DFT results

Hf(NMe2)4 adsorbed on hydroxylated monoclinic ZrO2(001), with 7.5 bridging OH per nm², coverage 0.93 per nm², reacted: HfC8H26N4 (with H2 from the surface, on O) | HSE06-D3//r²SCAN+rVV10 (remark: not checked against measurements; other products may be lower) | energy of reactive adsorption from the gas phase, negative for exothermic adsorption -3.27 eV
EtSH adsorbed on bare α-Al2O3(1-102), coverage 0.82 per nm², reacted: split into C2H5S (on Al) and H (on O), 1 S-H bond opened | r²SCAN+rVV10 (remark: not checked against measurements; other products may be lower) | energy of reactive adsorption from the gas phase, negative for exothermic adsorption -1.57 eV
SiH2(NHtBu)2 adsorbed on bare β-Si3N4(0001), coverage 0.67 per nm², reacted: split into SiC8H19N2 (on N and Si), H (on Si) and 2 × H (on N), 1 Si-H and 2 N-H bonds opened | r²SCAN+rVV10 (remark: not checked against measurements; the surface is metastable, as it has a lower form; other products may be lower) | energy of reactive adsorption from the gas phase, negative for exothermic adsorption -6.91 eV
CO2 adsorbed on GaN(0001), with OH on three in four of the top Ga atoms and H2O on the rest, coverage 0.95 per nm², reacted: CHO3 (with OH from the surface, on Ga) | HSE06-D3//r²SCAN+rVV10 (remark: not checked against measurements; the slab has an unscreened polarization field; the surface is metastable, as it has a lower form; other products may be lower) | energy of reactive adsorption from the gas phase, negative for exothermic adsorption -0.62 eV